Calculated properties

Calculations on tantalum nitride (TaN) (P-6m2) (WC-type structure, in compression along [0001], other stresses relaxed) with DFT-PBEsol yield a true compressive stress (at 12% compressive strain) of 130.6 GPa, a true compressive stress (at 14% compressive strain) of 160.0 GPa, a true compressive stress (at 16% compressive strain) of 192.2 GPa, a true compressive stress (at 18% compressive strain) of 226.8 GPa and a true compressive stress (at 20% compressive strain) of 265.2 GPa.
Calculations on palladium monosilicide (PdSi) (Pnma) (stoichiometric crystal) with RPBE + transition-state theory with r2SCAN vibrations (remark: the same calculation in r2SCAN missed its lab check on diffusion in compounds; a lower path may exist) yield a Arrhenius activation energy at 300 °C of the net-transport (not tracer) diffusivity of whole formula units (along c) of 2.19 eV, a log10 of the net-transport (not tracer) diffusivity of whole formula units in cm²/s at 100 °C (along c) of -31.0, a log10 of the net-transport (not tracer) diffusivity of whole formula units in cm²/s at 300 °C (along c) of -20.7 and a log10 of the net-transport (not tracer) diffusivity of whole formula units in cm²/s at 400 °C (along c) of -17.8.
Calculations on the initially bare monoclinic ZrO2 (-111) surface at a HCl coverage of 10.5 nm⁻² (1.33 nm² cell) with r2SCAN+rVV10 (remark: a rebuilt layer, which a real surface needn't reach) yield a mean Bader charge (added Cl bonded to 1 Zr) of -0.69 e and a mean Cl-Zr bond length (added Cl bonded to 1 Zr) of 2.594 Å.
Calculations on the reaction O-[C3H9Si]* + Hf(NMe2)4 → O-Hf(NMe2)3* + [C3H9Si]NMe2 (Hf(NMe2)4 = tetrakis(dimethylamido)hafnium) at a full inhibitor layer of (dimethylamino)trimethylsilane (bound by SiMe3(NMe2) + H* → SiC3H9* + C2H7N; 3.9 per nm²) on amorphous Ta2O5 surface with an OH density of 4.7 nm⁻² (1.27 nm² cell) with HSE06-D3(BJ)//r2SCAN+rVV10 (remark: not checked against measurements; from a constrained structure, not a true saddle; one patch of a glass that a learned potential made; the slab has a lower form) yield a transition-state energy (relative to the separated reactants) of 2.54 eV and an activation barrier (from the adsorbed state) of 3.30 eV.
With rev-vdW-DF2, we obtain for the reaction Al3Sc(s) + Al(CH3)3(g) → Al4C3(s) + ScH2(s) + 7/2 H2(g) (remark: this method missed its lab check, putting depositions too far uphill) an electronic reaction energy of -0.55 eV, a reaction free energy with each gas at 1 bar (200 °C) of -2.01 eV, a reaction free energy with each gas at 1 bar (300 °C) of -2.15 eV and a reaction free energy with each gas at 1 bar (400 °C) of -2.30 eV.
With HSE06 on r2SCAN geometries, we obtain for the coherent twin boundary on (111) in GaSb (F-43m) (a rotation twin, under 2% compressive biaxial strain in the plane) (remark: not checked against measurements) a fault energy of 15.0 mJ/m².
With rev-vdW-DF2, we obtain for *Al(CH3CH(CH2)CH3)3Cl + *Ti(CH3)Cl2 → *Al(CH3CH(CH2)CH3)2Cl + *Ti(CH3CH(CH2)CH3)(CH3)Cl2 over Al3Ti(110) (Al-terminated) (remark: this method puts whole depositions too far uphill) a reaction energy (each species adsorbed separately) of -0.60 eV.
With DFT (r2SCAN), we obtain for a Zn atom (bonded to 5 O; 3.51 Å from the defect) at an O vacancy holding one H (charge -1; as H on metal; the missing O was bonded to 3 In and 1 Zn; nearest metals Zn at 1.9 Å, In at 2.2 Å, In at 2.2 Å, In at 2.8 Å and Zn at 3.5 Å) in amorphous mixed oxide of indium, gallium and zinc in the atomic proportions 2:1:1 (remark: not checked against measurements; a learned potential made the glass; it may ionize in a larger cell; metals trap two of the electrons, and in HSE06 such forms are almost never as stable as charge +1; without the cell's charged background, about 0.2 eV higher per unit of positive charge; with the core hole its sign may differ) an initial-state Zn 1s binding-energy shift (relative to its element's mean in the defect-free film) of -0.14 eV and an initial-state Zn 1s binding-energy shift (relative to the same atom without the defect) of 0.07 eV.
With optB88-vdW//r2SCAN+rVV10, we obtain for (cyclopentadienyl)tris(dimethylamido)hafnium adsorbed on a full inhibitor layer of ethanethiol (bound by EtSH → C2H5S* + ½ H2; 6.1 per nm²), less one molecule per cell, on bare W(110) (1.48 nm² cell) (remark: not checked against measurements) a molecular adsorption energy (negative if bound) of -0.59 eV.
With a collision-limit estimate on PBE0-D3(BJ), we obtain for the gas-phase reaction [Ga(SMe)3]2 → 2 Ga(SMe)3 (remark: not checked against measurements) a log10 of an upper bound on the high-pressure rate constant in s⁻¹ (200 °C) of 5.3, a log10 of an upper bound on the high-pressure rate constant in s⁻¹ (300 °C) of 7.7 and a log10 of an upper bound on the high-pressure rate constant in s⁻¹ (400 °C) of 9.3.
With transition-state theory on r2SCAN+rVV10, we obtain for the reaction [C5HF6O2]* + MoO2Cl2 → Cl* + [C5HF6O2]MoO2Cl at a full inhibitor layer of hexafluoroacetylacetone (enol) (bound by Hhfac + NH2* → C5HO2F6* + NH3; 1.7 per nm²), less one molecule per cell, on amorphous Si3N4, surface groups: 4.3 NH2/nm² + 4.3 NH/nm² (1.16 nm² cell, gas at 10 Pa) (remark: not checked against measurements; its edge-sharing tetrahedra may be unusually reactive; one patch of a glass that a learned potential made; the slab has a lower form; with estimated vibrations) a log10 of the net rate per site in s⁻¹, ignoring competing reactions (250 °C) of -14.0, a log10 of the net rate per site in s⁻¹, ignoring competing reactions (400 °C) of -11.0 and a log10 of the net rate per site in s⁻¹, ignoring competing reactions (550 °C) of -9.0.
Calculations on free-standing monolayer phosphorene with an Cu adatom with rev-vdW-DF2 (remark: not checked against measurements) yield a formation energy when neutral (from fcc Cu) of 1.31 eV.
With r2SCAN+rVV10, we obtain for the reaction Si-O + H2O → Si-OH + H-O of one molecule with one Si-O bond in organosilicate glass (SiCOH) with two methyl groups to three Si (modelled as Si27C18O45H54) (at one 1.62 Å bond picked as typical, with the attacked Si bonded to 3 O and 1 C, and the leaving O to 2 Si at an angle of 150° to the bond, with the molecule beside it, before it reacts) (remark: the glass is a bond-switching model) a distance from the attacked Si to the leaving O of 1.62 Å, a distance from the attacked Si to the molecule's O of 3.30 Å, a distance from the molecule's O to the transferred H of 0.97 Å and a distance from the leaving O to the transferred H of 3.47 Å.
Calculations on the gas-phase formation of Si(CH3)3(NHNH2) and H2 from SiH(CH3)3 and N2H4 by protonolysis with PW6B95-D3(BJ)//ωB97X-D3(BJ) (remark: the same calculation in ωB97M-V missed its lab check on activation energies) yield an activation enthalpy at 298 K (from separated reactants, singlet path) of 164.2 kJ/mol.
With r2SCAN-D4/SMD//B3LYP-D4, we obtain for the oxidation of the germanium model compound GeH(GeH3)F–GeH3 at its Ge–Ge bond by the HO2⁻ anion in water (3 further explicit waters, etchant at 1 mol/L, multistep oxidation) (remark: this method missed its lab check) a Gibbs energy of the reactant complex relative to the separated reactants (25 °C) of 20.1 kJ/mol, a Gibbs energy of the intermediate relative to the separated reactants (adduct, 25 °C) of -12.3 kJ/mol, a Gibbs energy of the second transition state relative to the separated reactants (Ge-O forms, Ge-Ge breaks and O-O breaks, 25 °C) of 26.6 kJ/mol and a Gibbs energy of the product complex relative to the separated reactants (25 °C) of -369.2 kJ/mol.
With r2SCAN-D4//PBE0-D3(BJ), we obtain for the gas-phase reaction Se(OEt)2 + H2O → Se(OH)(OEt) + EtOH (remark: not checked against measurements; the barrier from the reactants' complex may be much higher) an activation enthalpy at 298 K (one step, from separated reactants) of 98.9 kJ/mol.
Calculations on a neutral O atom on N's site in bare (10-10) face of GaN with +3.0% strain parallel to the surface (1.40 nm² cell) with RPBE//r2SCAN+rVV10 (remark: r2SCAN+rVV10 missed its lab check; may include the trapping of the dopant's carrier) yield a segregation energy from the sixth atomic layer to the top atomic layer (negative if favourable) of -1.25 eV, a segregation energy from the sixth atomic layer to the second atomic layer (negative if favourable) of -0.13 eV and a segregation energy from the sixth atomic layer to the third atomic layer (negative if favourable) of -0.34 eV.
Calculations on the initial uptake of bis(ethylcyclopentadienyl)ruthenium after the inhibitor CF3COOH (100 Pa; a full layer wherever it stays) on bare Ru(0001) versus amorphous Si3N4 with 4.3 NH2 and 4.3 NH per nm² (precursor at 10 Pa) with transition-state theory on optB88-vdW//r2SCAN+rVV10 (no better than guessing on published processes) (remark: r2SCAN+rVV10 missed its lab check on sticking probabilities; first steps on ideal surfaces, not a film's selectivity; one patch of a glass that a learned potential made; the slab has a lower form; this approach missed its lab check on selectivity; uptake on Si3N4 may be too high) yield a log10 of the uptake rate on Ru(0001) over that on Si3N4 (150 °C) of -7.3.
With DFT-PBEsol, we obtain for wurtzite-type AlN with zinc substituted on 16.7% and titanium on 16.7% of the cation sites ((0001) film at -3% biaxial strain, one quasi-random Al32Zn8Ti8N48 cell, single domain) (remark: not checked against measurements) a piezoelectric constant e33 of 0.92 C/m², a piezoelectric constant e31 of -0.73 C/m², a piezoelectric constant e15 of -0.46 C/m² and a piezoelectric constant e31,f of a clamped film of -1.07 C/m².
With transition-state theory on r2SCAN+rVV10, we obtain for tetrakis(dimethylamido)hafnium adsorbed on a full inhibitor layer of bis(dimethylamino)dimethylsilane (bound by SiMe2(NMe2)2 → SiC6H17N2* + ½ H2; 2.0 per nm²), less one molecule per cell, on bare Mo(110) surface (1.54 nm² cell, gas at 10 Pa) (remark: not checked against measurements; the inhibitors move aside, over an unknown barrier; with estimated vibrations) a log10 of the equilibrium fractional coverage by the intact molecule, ignoring reactions (250 °C) of -4.3.
Calculations on a Zr-on-In substitution (ZrIn) in ordered In0.125Al0.875N (Cm) (an ordered alloy) with r2SCAN with HSE06 band edges (remark: a further charge may be stable; this method missed its lab check) yield a highest stable charge of 1 e and a lowest stable charge of 0.00 e.
With LAK on r2SCAN geometries, we obtain for an O atom (bonded to 1 In and 3 Zn; 2.74 Å from the defect) at an O vacancy (charge +2; the missing O was bonded to 2 In and 2 Zn; nearest metals Zn at 2.5 Å, Zn at 2.5 Å, In at 2.5 Å, In at 3.0 Å and Zn at 3.1 Å) in amorphous mixed oxide of indium, gallium and zinc in the atomic proportions 2:1:3 (remark: such values missed their lab check; a learned potential made the glass) a quadrupole coupling C_Q of ¹⁷O of -2.85 MHz.
Calculations on a defect pair of H in an interstitial position and H in an interstitial position (H_i–H_i) in cuprous oxide (Cu2O) (Pn-3m) (charge 0, atom: O with 1 H at 0.98 Å and 2 Cu at 1.81 to 1.90 Å, 1.0 Å from the defect) with HSE06 ΔSCF on r2SCAN geometries (remark: such values missed their lab check) yield a core-level O 1s binding-energy shift (relative to the perfect crystal) of 0.45 eV.
With r2SCAN-D4/SMD//B3LYP-D4 with no outer waters, we obtain for the aqueous equilibrium [Bi(H2O2)(OH)(H2O)4]²⁺ + HO2⁻ ⇌ [Bi(HO2)2(H2O)4]⁺ + H2O (ligand, in any protonation state: peroxide) (remark: the same calculation in ωB97M-V/SMD missed its lab check; the method's mean absolute error on like measurements is 8.8 log units) a log10 of the binding constant at 25 °C of 19.4.